Calculated properties

## Mn2TeO6 [P-31c]
PBE results
E_form: -1.26 eV/atom

## HfFe2Si2 [I4/mmm, No. 139]
r2SCAN results
mass per unit volume: 8.21 g/cm3
cohesive energy (E_coh): 5.50 eV/atom
DOS(EF): 0.255 per eV per atom

## Fe4O5 [C2/m, No. 12]
r²SCAN+U results
total magnetic moment per atom: 0.00 μ_B/atom

## Pt2Al2Sn [P63/mmc]
r2SCAN results
average volume per atom: 18.4 Å³/atom

## ZnGaP2N5 [Cc]
r2SCAN results
mass per unit volume: 4.34 g/cm3
cohesive energy (E_coh): 4.44 eV/atom

## Ca2Pb6Sn11O30 [R-3]
r²SCAN+rVV10 results
E_form: -1.84 eV/atom

## BaFeTeO6 [C2, No. 5], bands: r2scan
constrained RPA (on r²SCAN's bands without spin) results
cRPA Hubbard U for the frontier d bands: 3.2 eV
constrained-RPA Hund's rule coupling in the frontier d manifold: 0.37 eV
correlation strength U/W of the frontier d bands from constrained RPA: 1.17
ion-to-ion electron-transfer cost over the orbitals' spread due to hopping: 4.19

## UPtGe [R3m, No. 160]
r2SCAN results
remark: the magnetic order is undecided
largest local moment: 1.91 Bohr magnetons
μ0M: 0.35 T
magnitude of the spin polarisation P at the Fermi energy: 94 %
energy of the lowest non-ferromagnetic order relative to the ferromagnetic state: 4 meV per magnetic atom

## cuprous ferrite (CuFeO2) [Pna21, No. 33]
r2SCAN results
theoretical minimum direct band gap: 0.99 eV

## Ho2Th2SiSe3 [P4/mmm, No. 123]
r2SCAN results
average volume per atom: 25.2 Å³/atom

## Mn4CuSn2Sb2 [P-6m2, No. 187]
r2SCAN results
largest local moment: 3.92 Bohr magnetons
μ0M: 0.00 T
magnitude of the spin polarisation P at the Fermi energy: 0.0 %
energy of the lowest non-ferromagnetic order relative to the ferromagnetic state: -18 meV per magnetic atom

## ScPt2In [Fm-3m, No. 225]
PBE results
average volume per atom: 18.0 Å³/atom

## KZnCrF6 [R-3m, No. 166]
r²SCAN+U results
mass per unit volume: 3.66 g/cm3

## LiCrPb6S2 [P3m1, No. 156]
PBEsol results
E_form: -0.37 eV/atom

## V2F5 [C2, No. 5]
r²SCAN+U results
remark: the magnetic order is undecided
energy of the lowest non-ferromagnetic order relative to the ferromagnetic state: 2.7 meV per magnetic atom

## CaAl2O(BO3)2 [R32, No. 155]
HSE06 results
theoretical minimum direct band gap: 6.53 eV